[r2SCAN] amorphous InGaZnO4, Ga atom (bonded to 4 O; 3.77 Å from the defect) at an O vacancy (charge +2; the missing O was bonded to 1 In and 2 Zn; nearest metals In at 2.2 Å, Zn at 2.4 Å, Zn at 2.5 Å, Ga at 2.7 Å and Ga at 2.8 Å) (remark: such values missed their lab check; a learned potential made the glass): nuclear quadrupole coupling constant C_Q of ⁷¹Ga = -10.4 MHz, electric field gradient asymmetry parameter = 0.76